Simulation summary

According to r²SCAN, Cr segregant at the N-terminated Cu(111)/WC-type TaN(0001) coincidence interface (0.66 nm² of interface per solute atom, surface cell ratio 4:3, relative rotation 30°, residual TaN strain -0.6% / -0.6%) (remark: not checked against measurements; an idealized interface, with no sites tried inside the TaN; the two sides sheared, so it depends on the coverage; the fracture surfaces are metastable) has an E_seg^FS, solute from a bulk substitutional site in Cu to the TaN fracture surface (negative = binding) of -2.22 eV.
According to r²SCAN+rVV10, Ag at the coincidence interface of Cu(111) with two sheets of 2H-MoS2 (one solute atom per 1.04 nm², matched at 19:12 surface cells, rotated by 6.6°, MoS2 strained by -0.2% and -0.2%) (remark: not checked against measurements; an idealized interface, with no sites tried inside the MoS2; includes a transfer of charge that parted faces wouldn't have) has an E_seg^FS, solute from a bulk substitutional site in Cu to the MoS2 fracture surface (negative = binding) of 1.72 eV.
At the r²SCAN level, Cl-segregated Cu(111)/W(110) coincidence interface (area per solute 1.11 nm², surface cell ratio 10:8, relative rotation 5.3°, residual W strain -0.3% / -2.3%) (remark: not checked against measurements; an idealized interface, with no sites tried inside the W; the conductor would break within itself first) shows a surface segregation energy of the solute at the W fracture surface relative to a substitutional site in bulk Cu (negative = favorable) of -4.49 eV.